Computed values

At the r2SCAN meta-GGA level, Y$_6$PS$_5$ (#12) shows an ω$_p$ of 4.89 eV, a √⟨v_F²⟩ of 7.09 ×10⁵ m/s, a bulk resistivity × electron mean free path of 15.6 ×10⁻¹⁶ Ω m², a minimum plasma energy ħω_p of 4.54 eV, a largest intraband plasma frequency of 5.18 eV and a ρλ product along the best axis of 14.2 ×10⁻¹⁶ Ω m². At the r2SCAN meta-GGA level, Ti$_3$RhAl$_2$C (#227) shows an ω$_p$ of 1.49 eV, a √⟨v_F²⟩ of 1.49 ×10⁵ m/s and a bulk resistivity × electron mean free path of 38.0 ×10⁻¹⁶ Ω m². At the r2SCAN+rVV10 level, AgNTe$_2$ (#65) shows an ω$_p$ of 4.55 eV, a √⟨v_F²⟩ of 9.05 ×10⁵ m/s, a bulk resistivity × electron mean free path of 24.6 ×10⁻¹⁶ Ω m², a largest intraband plasma frequency of 6.99 eV and a ρλ product along the best axis of 12.6 ×10⁻¹⁶ Ω m². At the r2SCAN meta-GGA level, CuAu$_3$In (#59) shows an ω$_p$ of 5.90 eV, a √⟨v_F²⟩ of 8.40 ×10⁵ m/s, a bulk resistivity × electron mean free path of 12.9 ×10⁻¹⁶ Ω m², a minimum plasma energy ħω_p of 5.34 eV, a largest intraband plasma frequency of 6.24 eV and a ρλ product along the best axis of 12.1 ×10⁻¹⁶ Ω m².